Computed values

HSE06 gives antisite Zn on the In sublattice (Zn_{In}) in InGaZnO4 [P2/m, no. 10] (with its cations ordered, on the In site with 6 O neighbours at a mean 2.19 Å, net spin 2 μB at charge +1 and 1 μB at charge 0) (remark: from an extrapolated curve; such barriers missed their lab check, and real ones can be far lower) a Marcus capture barrier (electron capture at charge +1) of 2.22 eV and a Marcus capture barrier (hole capture at charge 0) of 0.09 eV.
r2SCAN gives a substitutional Cd impurity at the Ga site neighboring the N vacancy (Cd_{Ga}–V_{N}) in wurtzite GaN [P6_3mc, no. 186] (net spin 1 μB at charge +1 and 0 μB at charge 0) (remark: one charge is never the lowest (negative U); from an extrapolated curve; such barriers missed their lab check, and real ones can be far lower) a Marcus capture barrier (electron capture at charge +1) of 1.16 eV and a Marcus capture barrier (hole capture at charge 0) of 0.13 eV.